{"compound": "supported Ru3 cluster on SiO2(101) in the α-cristobalite phase (NH2 density 4.9 nm⁻²)", "system": "best structure from the search, no reaction with the substrate", "method": "DFT-PBEsol", "remark": "the same calculation in r2SCAN+rVV10 missed its lab check; may include a change of the surface itself; an atom lies within the surface; includes the cost of raising sunken adatoms to the surface; rests on an intact structure that is metastable against reacting with the surface; the surface is metastable, as it has a lower form", "binding energy per atom against isolated adatoms (positive if bound) [eV]": 0.80, "energy to detach one atom as an isolated adatom [eV]": 1.63}
{"compound": "a 6-atom W cluster on graphene", "system": "lowest form found, unreacted with the surface", "method": "rev-vdW-DF2", "remark": "the same calculation in r2SCAN+rVV10 missed its lab check", "binding energy per atom against isolated adatoms (positive if bound) [eV]": 4.65, "energy to detach one atom as an isolated adatom [eV]": 6.16, "energy per atom relative to the bulk metal [eV]": 3.38, "binding energy per atom against free atoms (positive if bound) [eV]": 5.35, "energy to split into adsorbed clusters of 4 and 2 atoms [eV]": 6.92, "energy to split into adsorbed clusters of 3 and 3 atoms [eV]": 7.45}
{"compound": "a 3-atom Re cluster on bare θ-TaN(0001), ending in Ta", "system": "lowest form found, unreacted with the surface", "method": "RPBE", "remark": "the same calculation in r2SCAN+rVV10 missed its lab check", "binding energy per atom against isolated adatoms (positive if bound) [eV]": -0.02, "energy to detach one atom as an isolated adatom [eV]": 0.12, "energy per atom relative to the bulk metal [eV]": 0.82, "binding energy per atom against free atoms (positive if bound) [eV]": 6.23}
{"compound": "2-atom In cluster on CH3-covered Si(111) with full coverage of one CH3 on each top-layer Si atom", "system": "best structure from the search, no reaction with the substrate", "method": "DFT-PBEsol", "remark": "the same calculation in r2SCAN+rVV10 missed its lab check", "binding energy per atom against isolated adatoms (positive if bound) [eV]": 0.67, "energy to detach one atom as an isolated adatom [eV]": 1.33, "binding energy per atom against free atoms (positive if bound) [eV]": 0.89}
{"compound": "cluster of 2 platinum atoms on hydroxylated monoclinic HfO2(-111) with 2.3 terminal OH per nm² and 2.3 bridging OH per nm²", "system": "best structure from the search, no reaction with the substrate", "method": "DFT-PBEsol", "remark": "the same calculation in r2SCAN+rVV10 missed its lab check; rests on an intact structure that is metastable against reacting with the surface", "binding energy per atom against isolated adatoms (positive if bound) [eV]": -0.47, "energy to detach one atom as an isolated adatom [eV]": -0.95, "energy per atom relative to the bulk metal [eV]": 2.73}
{"compound": "2-atom Ni cluster on TiN(111) terminated by a complete F layer at the positions of the next N layer", "system": "best structure from the search, no reaction with the substrate", "method": "RPBE", "remark": "the same calculation in r2SCAN+rVV10 missed its lab check; rests on an intact structure that is metastable against reacting with the surface; an idealized termination", "binding energy per atom against isolated adatoms (positive if bound) [eV]": 0.49, "energy to detach one atom as an isolated adatom [eV]": 0.97, "energy per atom relative to the bulk metal [eV]": 2.83, "binding energy per atom against free atoms (positive if bound) [eV]": 1.30}
{"compound": "Ti cluster with 2 atoms on Rh(111)", "system": "best structure from the search, no reaction with the substrate", "method": "RPBE", "remark": "the same calculation in r2SCAN+rVV10 missed its lab check; rests on an intact structure that is metastable against reacting with the surface", "binding energy per atom against isolated adatoms (positive if bound) [eV]": -0.11, "energy to detach one atom as an isolated adatom [eV]": -0.22, "energy per atom relative to the bulk metal [eV]": -0.99, "binding energy per atom against free atoms (positive if bound) [eV]": 5.80}
{"compound": "a 3-atom Au cluster on bare InP(110)", "system": "lowest form found, unreacted with the surface", "method": "r2SCAN+rVV10", "remark": "this method missed its lab check", "binding energy per atom against isolated adatoms (positive if bound) [eV]": 0.53, "energy to detach one atom as an isolated adatom [eV]": 0.51, "energy per atom relative to the bulk metal [eV]": 0.67, "binding energy per atom against free atoms (positive if bound) [eV]": 3.15}
{"compound": "Sb_6 on clean TiC(100)", "system": "best structure from the search, no reaction with the substrate", "method": "r2SCAN+rVV10", "remark": "this method missed its lab check; a larger cell may hold a lower, longer shape", "binding energy per atom against isolated adatoms (positive if bound) [eV]": 0.52, "energy to detach one atom as an isolated adatom [eV]": 0.43, "binding energy per atom against free atoms (positive if bound) [eV]": 3.23, "energy to split into adsorbed clusters of 4 and 2 atoms [eV]": -0.33, "energy to split into adsorbed clusters of 3 and 3 atoms [eV]": -0.08}
{"compound": "cluster of 6 platinum atoms on a bare (10-10)-oriented wurtzite ZnO substrate", "system": "best structure from the search, no reaction with the substrate", "method": "rev-vdW-DF2", "remark": "the same calculation in r2SCAN+rVV10 missed its lab check; the intact adatom is only metastable; rests on an intact structure that is metastable against reacting with the surface", "binding energy per atom against isolated adatoms (positive if bound) [eV]": 1.45, "energy to detach one atom as an isolated adatom [eV]": 2.00}
{"compound": "Zn_4 on single-layer MoSe2", "system": "best structure from the search, no reaction with the substrate", "method": "HSE06+D3(BJ)//r2SCAN+rVV10", "remark": "the same calculation in r2SCAN+rVV10 missed its lab check", "binding energy per atom against isolated adatoms (positive if bound) [eV]": 0.07, "binding energy per atom against free atoms (positive if bound) [eV]": 0.51, "energy to split into adsorbed clusters of 2 and 2 atoms [eV]": 0.49}
{"compound": "cluster of 4 niobium atoms on an octahedrally coordinated (1T) HfS2 monolayer", "system": "best structure from the search, no reaction with the substrate", "method": "r2SCAN+rVV10", "remark": "this method missed its lab check; rests on an intact structure that is metastable against reacting with the surface", "binding energy per atom against isolated adatoms (positive if bound) [eV]": 0.32, "energy per atom relative to the bulk metal [eV]": 1.98, "binding energy per atom against free atoms (positive if bound) [eV]": 4.78, "energy to split into adsorbed clusters of 2 and 2 atoms [eV]": 1.33}